rhombohedral lanthanum iron oxide, +2.4% biaxial strain in the (0001) plane, other dimensions held
functional: PBEsol+SOC
magnetic moment: 0.79 μB/atom
experimental value: unstrained LaFeO3 (orthorhombic perovskite, Pnma): saturation moment per atom 0.0088 μB (single crystal, in a saturating field, weak ferromagnetic moment of canted antiferromagnet, bulk)

ZnNi2Cu3 (space group P6/mmm), on the lattice of MgNi2Cu3
functional: WC
magnetic moment: 0.00 μB/atom

γ′-Ni3Ga
functional: HSE
magnetic moment: 0.31 μB/atom
experimental value: Ni3Ga (Pm-3m): saturation moment per atom 0.122 μB (doped with 1 at.% Fe; printed per Fe atom, magnetization)

FePd2Al3 (space group P-3m1)
functional: r²SCAN+SOC
remark: not the ground state
magnetic moment: 0.29 μB/atom

L12 Ni3Mn (space group Pm-3m)
functional: HSE
magnetic moment: 1.47 μB/atom
experimental value: saturation moment per atom 1.02 μB (Cu3Au type (L1_2))

VCrPt4 (space group Pmmm)
functional: GGA-PBEsol
magnetic moment: 0.13 μB/atom

MnHgCl2 (space group C2/m), +1.6% biaxial strain in the (010) plane
functional: HSE
remark: doubtful: it relaxed to a cell whose proportions differ from the given one's by over 8%
magnetic moment: 0.00 μB/atom

Cd2Fe3Si (space group R-3m), +2.4% biaxial strain in the (0001) plane, other dimensions held
functional: HSE
magnetic moment: 1.42 μB/atom

VTe2 (space group P-6m2)
functional: rVV10
magnetic moment: 0.32 μB/atom

YFeB2O6 (space group R-3)
functional: r²SCAN
remark: not the ground state
magnetic moment: 0.50 μB/atom

FeGa2S4 (space group P-42m)
functional: optB88-vdW
remark: not the ground state
magnetic moment: 0.57 μB/atom

V2Mn3Al (space group Cmmm), +1.6% uniaxial strain along [100]
functional: r²SCAN+rVV10
remark: doubtful
magnetic moment: 0.68 μB/atom